First-principles data

Task: estimate the DFT-HSE06 result for a complex of silicon incorporated on the gallium sublattice and calcium incorporated on the gallium sublattice in β-Ga2O3 (global-minimum configuration found for each charge state) (remark: the supercell may bias an open shell's anisotropy; not checked against measurements).
Answer: transition level above the valence band top at a hydrostatic volume change of -1.5% (+1/0) 0.494 eV, transition level above the valence band top at a hydrostatic volume change of +1.5% (+1/0) 0.525 eV, transition level above the valence band top at -2% biaxial strain in the (001) plane (+1/0) 0.507 eV, transition level above the valence band top at +2% biaxial strain in the (001) plane (+1/0) 0.426 eV, transition level above the valence band top at -1% strain under uniaxial stress along [100] (+1/0) 0.504 eV and transition level above the valence band top at +1% strain under uniaxial stress along [100] (+1/0) 0.506 eV

Q: What does DFT-HSE06 give for Hf on Al's site next to interstitial H in wurtzite AlN (P63mc) (in its lowest form at each charge) (remark: not checked against measurements)?
A: The transition level above the valence band top at a hydrostatic volume change of -1.5% (0/-1) is 5.472 eV, the transition level above the valence band top at a hydrostatic volume change of +1.5% (0/-1) is 5.381 eV, the transition level above the valence band top at -2% biaxial strain in the (001) plane (0/-1) is 5.572 eV, the transition level above the valence band top at -1% strain under uniaxial stress along [100] in the most favourable orientation (0/-1) is 5.475 eV and the transition level above the valence band top at +1% strain under uniaxial stress along [100] in the most favourable orientation (0/-1) is 5.397 eV.

Q: What does DFT-HSE06 give for a complex of yttrium incorporated on the hafnium sublattice and carbon incorporated on the oxygen sublattice in ordered Hf0.5Zr0.5O2 (Pc) (atomically ordered alloy, global-minimum geometry for each charge state q) (remark: the pair may not be bound; the supercell may bias an open shell's anisotropy; its two charges lie on unlike sites or axes; not checked against measurements)?
A: The transition level above the valence band top at a hydrostatic volume change of -1.5% (-1/-2) is 3.532 eV, the transition level above the valence band top at a hydrostatic volume change of +1.5% (-1/-2) is 3.408 eV, the transition level above the valence band top at -2% biaxial strain in the (001) plane (-1/-2) is 3.738 eV, the transition level above the valence band top at -1% strain under uniaxial stress along [100] (-1/-2) is 3.444 eV and the transition level above the valence band top at +1% strain under uniaxial stress along [100] (-1/-2) is 3.485 eV.

Task: estimate the DFT-HSE06 result for a tellurium-vacancy complex in Si (global-minimum configuration found for each charge state) (remark: the spin is unsure).
Answer: transition level above the valence band top at a hydrostatic volume change of -1.5% (+1/0) 0.532 eV, transition level above the valence band top at a hydrostatic volume change of +1.5% (+1/0) 0.513 eV, transition level above the valence band top at -2% biaxial strain in the (001) plane in the most favourable orientation (+1/0) 0.658 eV, transition level above the valence band top at +2% biaxial strain in the (001) plane in the most favourable orientation (+1/0) 0.429 eV, transition level above the valence band top at -1% strain under uniaxial stress along [110] in the most favourable orientation (+1/0) 0.582 eV and transition level above the valence band top at +1% strain under uniaxial stress along [110] in the most favourable orientation (+1/0) 0.503 eV

Task: estimate the DFT-HSE06 result for a complex of the nitrogen vacancy and manganese incorporated on the gallium sublattice in GaN (global-minimum configuration found for each charge state) (remark: not checked against measurements).
Answer: transition level above the valence band top at a hydrostatic volume change of -1.5% (0/-1) 3.082 eV, transition level above the valence band top at -2% biaxial strain in the (001) plane (0/-1) 2.822 eV, transition level above the valence band top at -1% strain under uniaxial stress along [100] in the most favourable orientation (0/-1) 3.024 eV and transition level above the valence band top at +1% strain under uniaxial stress along [100] in the most favourable orientation (0/-1) 3.031 eV

Task: estimate the DFT-HSE06 result for Al on Y's site next to Hf on Y's site in cubic Y2O3 (Ia-3) (in its lowest form at each charge) (remark: the supercell may bias an open shell's anisotropy; unreliable, as a carrier is only weakly bound; not checked against measurements).
Answer: transition level above the valence band top at a hydrostatic volume change of -1.5% (0/-1) 5.551 eV, transition level above the valence band top at a hydrostatic volume change of +1.5% (0/-1) 5.197 eV, transition level above the valence band top at -2% biaxial strain in the (001) plane in the most favourable orientation (0/-1) 5.522 eV, transition level above the valence band top at +2% biaxial strain in the (001) plane in the most favourable orientation (0/-1) 4.994 eV, transition level above the valence band top at -1% strain under uniaxial stress along [110] in the most favourable orientation (0/-1) 5.405 eV and transition level above the valence band top at +1% strain under uniaxial stress along [110] in the most favourable orientation (0/-1) 5.340 eV

Q: What does DFT-HSE06 give for a substitutional platinum atom in Ge (global-minimum configuration found for each charge state) (remark: the spin is unsure)?
A: The transition level above the valence band top at a hydrostatic volume change of -1.5% (0/-1) is 0.500 eV, the transition level above the valence band top at a hydrostatic volume change of +1.5% (0/-1) is 0.480 eV, the transition level above the valence band top at -2% biaxial strain in the (001) plane in the most favourable orientation (0/-1) is 0.514 eV, the transition level above the valence band top at +2% biaxial strain in the (001) plane in the most favourable orientation (0/-1) is 0.229 eV, the transition level above the valence band top at -1% strain under uniaxial stress along [110] in the most favourable orientation (0/-1) is 0.450 eV and the transition level above the valence band top at +1% strain under uniaxial stress along [110] in the most favourable orientation (0/-1) is 0.422 eV.

Q: What does DFT-HSE06 give for a complex of nitrogen incorporated on the oxygen sublattice and fluorine incorporated on the oxygen sublattice in cubic Sc2O3 (Ia-3) (global-minimum configuration found for each charge state) (remark: the supercell may bias an open shell's anisotropy; its two charges lie on unlike sites or axes; not checked against measurements)?
A: The transition level above the valence band top at a hydrostatic volume change of -1.5% (+1/0) is 1.956 eV, the transition level above the valence band top at a hydrostatic volume change of +1.5% (+1/0) is 1.961 eV, the transition level above the valence band top at -2% biaxial strain in the (001) plane in the most favourable orientation (+1/0) is 1.949 eV, the transition level above the valence band top at +2% biaxial strain in the (001) plane in the most favourable orientation (+1/0) is 1.909 eV, the transition level above the valence band top at -1% strain under uniaxial stress along [110] in the most favourable orientation (+1/0) is 1.948 eV and the transition level above the valence band top at +1% strain under uniaxial stress along [110] in the most favourable orientation (+1/0) is 1.947 eV.

Task: estimate the DFT-HSE06 result for iridium incorporated on the gallium sublattice in GaAs (global-minimum configuration found for each charge state) (remark: the spin is unsure).
Answer: transition level above the valence band top at a hydrostatic volume change of -1.5% (+1/0) 0.497 eV, transition level above the valence band top at a hydrostatic volume change of +1.5% (+1/0) 0.503 eV, transition level above the valence band top at -2% biaxial strain in the (001) plane in the most favourable orientation (+1/0) 0.455 eV, transition level above the valence band top at +2% biaxial strain in the (001) plane in the most favourable orientation (+1/0) 0.306 eV, transition level above the valence band top at -1% strain under uniaxial stress along [110] in the most favourable orientation (+1/0) 0.425 eV and transition level above the valence band top at +1% strain under uniaxial stress along [110] in the most favourable orientation (+1/0) 0.483 eV

Task: estimate the DFT-HSE06 result for a complex of yttrium incorporated on the hafnium sublattice and silicon incorporated on the hafnium sublattice in polar orthorhombic HfO2 (Pca21) (global-minimum configuration found for each charge state) (remark: the pair may not be bound; not checked against measurements).
Answer: transition level above the valence band top at a hydrostatic volume change of -1.5% (-1/-3) 5.309 eV, transition level above the valence band top at a hydrostatic volume change of +1.5% (-1/-3) 5.168 eV, transition level above the valence band top at -2% biaxial strain in the (001) plane (-1/-3) 5.387 eV, transition level above the valence band top at +2% biaxial strain in the (001) plane (-1/-3) 5.155 eV, transition level above the valence band top at -1% strain under uniaxial stress along [100] (-1/-3) 5.224 eV and transition level above the valence band top at +1% strain under uniaxial stress along [100] (-1/-3) 5.248 eV

Task: estimate the DFT-HSE06 result for a complex of zirconium incorporated on the aluminum sublattice and zirconium incorporated on the aluminum sublattice in alpha-Al2O3 (global-minimum configuration found for each charge state) (remark: the spin is unsure; the supercell may bias an open shell's anisotropy; its two charges lie on unlike sites or axes; not checked against measurements).
Answer: transition level above the valence band top at a hydrostatic volume change of -1.5% (0/-1) 6.678 eV, transition level above the valence band top at a hydrostatic volume change of +1.5% (0/-1) 6.517 eV, transition level above the valence band top at -2% biaxial strain in the (001) plane (0/-1) 6.328 eV, transition level above the valence band top at +2% biaxial strain in the (001) plane (0/-1) 6.611 eV, transition level above the valence band top at -1% strain under uniaxial stress along [100] in the most favourable orientation (0/-1) 6.531 eV and transition level above the valence band top at +1% strain under uniaxial stress along [100] in the most favourable orientation (0/-1) 6.554 eV

Task: estimate the DFT-HSE06 result for a complex of hydrogen at an interstitial site and magnesium incorporated on the aluminum sublattice in rhombohedral LaAlO3 (R-3c) (global-minimum configuration found for each charge state) (remark: rough, as the host's stress is far from linear; not checked against measurements).
Answer: transition level above the valence band top at a hydrostatic volume change of -1.5% (0/-2) 4.514 eV, transition level above the valence band top at a hydrostatic volume change of +1.5% (0/-2) 4.418 eV, transition level above the valence band top at +2% biaxial strain in the (001) plane (0/-2) 4.319 eV and transition level above the valence band top at -1% strain under uniaxial stress along [100] in the most favourable orientation (0/-2) 4.377 eV